Computed values

compound & space group & case & theory & result \\
\hline
rhombohedral ScTiP$_2$ & R-3m & on the lattice of ScHfP2 & GGA-PBEsol & mean NN distance 2.579 angstrom; average distance from the Ti site to its 6 nearest neighbors 2.552 angstrom \\
cubic Ba$_2$MgSeO$_6$ & Fm-3m & - & GGA-PBEsol & Voigt–Reuss–Hill shear modulus 80.83 GPa; VRH Young's modulus 200.7 GPa; elastic stiffness coefficient c$_{11}$ 203.5 GPa; elastic stiffness coefficient c$_{12}$ 92.52 GPa; elastic stiffness coefficient c$_{44}$ 104.0 GPa \\